Calculated properties

With r2SCAN+SOC, we obtain for a neutral Zr antisite on the Ta site (ZrTa) in Ta₂TiZrSi₈ [Amm2] (36-atom cell) a DOS within ~0.4 eV of EF of 0.370 states/eV per atom.
Calculations on TaHf₄Se₁₀ [P3̄m1] with optB88-vdW yield a DOS within ~0.4 eV of EF of 0.207 states/eV per atom.
Calculations on GaCu₂BSe₄ [Ama2] with GGA-PBEsol yield a DOS within ~0.4 eV of EF of 0.110 states/eV per atom.
Calculations on Te substituting for Se in Cu2PSe4 [I-42m] (1 in 20) with BEEF-vdW yield a DOS within ~0.4 eV of EF of 0.640 states/eV per atom.
Calculations on substitutional Zn on the Mg site (ZnMg) in Pd₉WMg₂ [P4/mmm] (1 in 8) with GGA-PBEsol yield a DOS within ~0.4 eV of EF of 0.678 states/eV per atom.
With r²SCAN, we obtain for the (112̄0) surface plane of ZnCuAs [P6₃mc] (6.2 Å film) a DOS within ~0.4 eV of EF of 0.158 states/eV per atom.
With GGA-PBEsol, we obtain for Sn substituting for In (next to 4 Ca, 2 Ga and 6 In) in Ca2In5Ga [I4/mmm] (1 in 20) a DOS within ~0.4 eV of EF of 0.482 states/eV per atom.
With r²SCAN, we obtain for a neutral Se interstitial (Seᵢ) in TaHfSe [P4/nmm] (24-atom cell) a DOS within ~0.4 eV of EF of 0.306 states/eV per atom.
Calculations on ScCu5 [F-43m] with optB86b-vdW yield a DOS within ~0.4 eV of EF of 0.529 states/eV per atom.
Calculations on FeMnSi₂ [P4/mmm] with LDA yield a DOS within ~0.4 eV of EF of 0.722 states/eV per atom.
Calculations on In₃PdTi₂Zr₁₀ [Pmm2] (close pair) with r²SCAN yield a DOS within ~0.4 eV of EF of 1.047 states/eV per atom and an E_int of the pair (< 0 for attraction) of -0.072 eV.
With r²SCAN, we obtain for CrMo₂Nb₃C₄N₂ [C2/m] (remark: not the ground state; doubtful) a DOS within ~0.4 eV of EF of 0.480 states/eV per atom.
Calculations on substitutional Ag on the Si site (AgSi) in TaSi₂ [P3₂12] (1 in 18) with MN15-L yield a DOS within ~0.4 eV of EF of 0.260 states/eV per atom.
Calculations on TiGe₂ [P6₂22] with r²SCAN yield a DOS within ~0.4 eV of EF of 0.421 states/eV per atom.
With GGA-PBEsol, we obtain for WTa₃Ca₃N₈ [R3̄m] a DOS within ~0.4 eV of EF of 0.362 states/eV per atom.
Calculations on InPdSr [P31m] with GGA-PBEsol yield a DOS within ~0.4 eV of EF of 0.557 states/eV per atom.